Simulation summary

Formula, Symmetry, System, Functional, Remark, Substitutional energy [eV]
Cr4BiSe8, R-3m, "Al at the Cr position (Al_Cr) (site 1 of 2), substituted fraction x = 1/8", r²SCAN, -, -0.3
MgZn3Ga2, Immm, "Ca at the Mg position (Ca_Mg), substituted fraction x = 1/6", GGA-PBEsol, -, -1.0
RbAlPH, P63mc, "As at the P position (As_P), substituted fraction x = 1/18", MACE-MPA-0 (machine-learned potential), -, 0.2
In5AlP4As2, Pm, "Sn at the Al position (Sn_Al), substituted fraction x = 1/4", HSE, doubtful, 2.2
CaLa2Se4, P2/m, "Ag substituting for Ca, 1 in 4", GGA-PBEsol, -, 4.8
LiMoS2, P-1, "Cl at the S position (Cl_S) (site 3 of 4), substituted fraction x = 1/24", PET-OMat-S (machine-learned potential), -, 0.4
Ca2Pt2Sn, C2/m, "In at the Sn position (In_Sn), substituted fraction x = 1/6", r²SCAN, -, 0.2
Al6Ge5, R-3c, "Sn substituting for Al, 1 in 24", GGA-PBEsol, -, 0.7
Nb3In, Pm-3n, "Zr at the Nb position (Zr_Nb), substituted fraction x = 1/24", BEEF-vdW, doubtful: it includes the strain energy of another functional's geometry, -0.2
B7P2As3Sb2, R3m, "Si at the B position (Si_B) (next to 1 As and 3 P), substituted fraction x = 1/28", GGA-PBEsol, -, 1.0
PdCu3N, Pm-3m, "B substituting for N, 1 in 7", PET-OMAD-S (machine-learned potential), -, 0.1
W2AgCuAl8, P312, "Ta substituting for W (next to 9 Al and 3 Cu), 1 in 6", r²SCAN+SOC, -, -0.3